Simulation summary

According to DFT-HSE06, an O vacancy with added NH near the interface of amorphous SiO₂ on amorphous InGaZnO₄ (1.6 Å into the amorphous SiO2 from interface 1) (remark: one site in one model; not checked against measurements) has a free-radical NH binding energy (positive for binding), total charge 0 unchanged of 6.84 eV, an energy released on attaching a gas-phase NH radical with EF midway between the VBM and CBM of amorphous InGaZnO₄ of 3.13 eV and a binding energy of NH relative to the free radical (Fermi energy at the a-InGaZnO₄ conduction-band minimum, positive if favourable) of 5.75 eV.

At the DFT-r2SCAN level, an O vacancy with added NH near the interface of amorphous HfO₂ on amorphous In₂O₃ (0.6 Å into the amorphous In2O3 from interface 1) (remark: one site in one model; a lower state of another sort isn't counted; a lower structure may be missing; the passivant doesn't stay bonded at the defect; includes a wider rearrangement of the stack; not checked against measurements) shows an energy cost of removing the bound NH as a free radical when εF lies at the valence band maximum (VBM) of amorphous In₂O₃ of 5.07 eV.

According to HISS, an interfacial O-vacancy–NH complex at the orthorhombic HfO₂(100)/amorphous SiO₂ interface (0.7 Å into the orthorhombic HfO2 from interface 1) (remark: one site in one model; a lower state of another sort isn't counted; not checked against measurements) has a binding energy (positive if bound) relative to a free NH radical (Fermi level at mid-gap of orthorhombic HfO2) of 2.93 eV.

According to DFT-HSE06, an O vacancy with added NH near the interface of HfO2/SiO2 on Si(001) (model 2) (0.0 Å into the Si from interface 1, the upper (001) face of Si against SiO2) (remark: one site in one model; not checked against measurements) has a free-radical NH binding energy (positive for binding), total charge 0 unchanged of 5.52 eV, a NH removal energy to a free NH radical with EF at the silicon valence-band maximum of 5.52 eV, an energy to remove the bound NH as a free radical, with EF at mid-gap of Si of 5.52 eV and a passivation energy relative to a free NH radical (positive for binding), EF at the conduction-band edge of Si of 5.52 eV.